Al$_{2}$ZnMo [No. 119] by r²SCAN → bulk modulus B$_{0}$ 152 GPa